DFT results

According to ωB97M-V/SMD//B3LYP-D4 with no outer waters, aqueous [Ag(C3H2O4)(OH)]²⁻ (linear, singlet, ligand bound by 1 carboxyl O; ligand, in any protonation state: malonate) has an E_HOMO of -9.035 eV, a lowest virtual orbital energy εL (possibly a diffuse state) of 0.819 eV, an implicit-solvent free energy of solvation of -805.8 kJ mol⁻¹ and a magnitude of the dipole moment with the center of mass as origin of 13.83 D.
At the ωB97M-V/SMD//B3LYP-D4 with no outer waters level, [Fe(C₂H₈N₂)₃]3+ (solvent: water) (octahedral, doublet, ligand bound by 6 amine N; ligand, in any protonation state: ethylenediamine) shows an E_HOMO of -11.214 eV, a lowest virtual orbital energy εL (possibly a diffuse state) of -0.538 eV, an implicit-solvent free energy of solvation of -1687.0 kJ mol⁻¹ and a magnitude of the dipole moment with the center of mass as origin of 0.10 D.